DFT results

| Crystal | Space group | System | Method | Remark | Mean density of states in a window of roughly ±0.4 eV centred on E$_{F}$ [states/eV per atom] |
|---|---|---|---|---|---|
| Ba$_{3}$Ta$_{2}$O$_{7}$ | I4/mmm | - | r2SCAN | - | 0.253 |
| CsCl-type RhAl | - | $\mathrm{Sb_{Al}}$ defect, 1 of 16 replaced | HSEsol | - | 0.340 |
| BaCo$_{2}$Ge$_{2}$ | I4/mmm | - | LDA | - | 0.498 |
| HfZr$_{2}$Ti$_{5}$N$_{8}$ | R3m | $\mathrm{O_{N}}$ defect (site 6 of 8), doped with 4.17% oxygen | HISS | doubtful: the cells may differ in a second way, such as a distortion that only some of them made, so their differences needn't come from the stated change | 0.222 |
| SrPt$_{3}$Al$_{2}$ | P6/mmm | $\mathrm{Si_{Al}}$ defect, doped with 16.7% silicon | LAK | - | 0.277 |
| Ta$_{2}$Ru | Cmcm | $\mathrm{V_{Ta}}^{×}$ defect (next to 6 Ru and 8 Ta), cell size N$_{atoms}$ = 36 | r2SCAN+SOC | - | 0.584 |
| Ta$_{3}$Cu | Pm$\bar{3}$n | - | LDA | - | 1.126 |
| MgPt$_{9}$Al$_{2}$ | P4/mmm | $\mathrm{Si_{Al}}$ defect, 1 of 8 replaced | r2SCAN | - | 0.605 |
| Mo3VSe5Te3 | Pm | - | r2SCAN-L | - | 0.436 |
| MgLaSn | I4/mmm | neutral O interstitial, 30-atom cell | r2SCAN | doubtful: the average over energy may be far from the value at the Fermi level itself, and can even change the other way | 0.417 |
| Ni3Ti-type ZrPd$_{3}$ | - | - | r2SCAN | - | 0.185 |
| Ti$_{2}$TaNbC$_{4}$ | Pmm2 | $\mathrm{N_{C}}$ defect (site 4 of 4), 1 of 16 replaced | HSE12s | - | 0.222 |